Computed values

SnHfSiGeO7 in P1 by MACE-MPA-0 (machine-learned potential) -> shear modulus (Hill average) 53.91 GPa, Young's modulus (Hill average) 138.0 GPa, highest zone-centre vibration of the computed cell 897.1 cm⁻¹, Poisson's ratio (Hill average) 0.280, longitudinal speed of sound in a polycrystal 5.578 km/s, transverse speed of sound in a polycrystal 3.084 km/s
cadmium mercury telluride (CdHgTe$_{2}$) in I-42d by DFT (PBEsol) -> shear modulus (Hill average) 13.92 GPa, Young's modulus (Hill average) 37.57 GPa, elastic constant C11 52.53 GPa, elastic constant C12 36.11 GPa, elastic constant C13 36.22 GPa, elastic constant C33 52.41 GPa
rubidium sodium hydride (RbNa$_{2}$H$_{3}$) in Immm by DFT-LDA -> shear modulus (Hill average) 14.80 GPa, Young's modulus (Hill average) 36.02 GPa, Poisson's ratio (Hill average) 0.217, longitudinal speed of sound in a polycrystal 4.284 km/s, transverse speed of sound in a polycrystal 2.576 km/s
FePd2Al3 in P-3m1 by MACE-MPA-0 (machine-learned potential) (remark: not the ground state) -> shear modulus (Hill average) 59.61 GPa, Young's modulus (Hill average) 157.7 GPa, highest zone-centre vibration of the computed cell 285.0 cm⁻¹, energy of mixing from FeAl and PdAl in the Pm-3m structure 25.32 meV/atom, Poisson's ratio (Hill average) 0.322, longitudinal speed of sound in a polycrystal 5.620 km/s
silver gallium aluminum telluride (AgGa$_{4}$AlTe$_{8}$) in P-42m by DFT (PBEsol) -> shear modulus (Hill average) 17.17 GPa, Young's modulus (Hill average) 43.98 GPa, elastic constant C11 52.29 GPa, elastic constant C12 32.15 GPa, elastic constant C13 23.04 GPa
W-Mo-Ru-Co compound WMoRuCo in Pmm2 by MACE-MPA-0 (machine-learned potential) -> shear modulus (Hill average) 85.26 GPa, Young's modulus (Hill average) 229.3 GPa, Poisson's ratio (Hill average) 0.344, longitudinal speed of sound in a polycrystal 5.254 km/s, transverse speed of sound in a polycrystal 2.559 km/s, elastic Debye temperature 355.0 K
gadolinium tin oxide (GdSnO) in C2/m by SevenNet-l3i5 (machine-learned potential) -> shear modulus (Hill average) 21.38 GPa, Young's modulus (Hill average) 58.40 GPa, highest zone-centre vibration of the computed cell 412.1 cm⁻¹, Poisson's ratio (Hill average) 0.366, longitudinal speed of sound in a polycrystal 3.690 km/s, transverse speed of sound in a polycrystal 1.697 km/s
In5AlAs6 in P-4m2 by PET-OMat-S (machine-learned potential) -> shear modulus (Hill average) 27.41 GPa, Young's modulus (Hill average) 69.67 GPa, elastic constant C11 92.51 GPa, elastic constant C12 20.63 GPa, elastic constant C13 38.77 GPa, elastic constant C33 74.94 GPa
GaAl$_{2}$N$_{2}$P in P3m1 by SevenNet-l3i5 (machine-learned potential) -> shear modulus (Hill average) 42.95 GPa, Young's modulus (Hill average) 113.7 GPa, elastic constant C11 163.3 GPa, elastic constant C12 70.74 GPa, elastic constant C13 70.26 GPa, elastic constant C33 227.8 GPa
YCoP2 in I-4m2 by PET-OMat-S (machine-learned potential) -> shear modulus (Hill average) 75.61 GPa, Young's modulus (Hill average) 188.5 GPa, elastic constant C11 213.1 GPa, elastic constant C12 78.50 GPa, elastic constant C13 82.99 GPa, elastic constant C33 201.8 GPa
InAl$_{4}$As$_{4}$Sb in R3m by PET-OMat-S (machine-learned potential) -> shear modulus (Hill average) 32.65 GPa, Young's modulus (Hill average) 82.40 GPa, elastic constant C11 105.4 GPa, elastic constant C12 35.03 GPa, elastic constant C13 29.56 GPa, elastic constant C33 120.0 GPa
ZrTiNbAu in P4mm by PET-OMat-S (machine-learned potential) -> shear modulus (Hill average) 39.28 GPa, Young's modulus (Hill average) 106.9 GPa, elastic constant C11 160.7 GPa, elastic constant C12 126.2 GPa, elastic constant C13 105.4 GPa, elastic constant C33 162.6 GPa